DFT results

According to RPBE, the (001) surface of SbSeY2 in P4/mmm has an O adsorption energy (RPBE) of -1.33 eV.